Calculated properties

Crystal	Space group	Case	Method	Electron affinity [eV]
AsSe3Tl (100) surface	P21, no. 4	d_slab = 19.1 Å	BEEF-vdW	4.0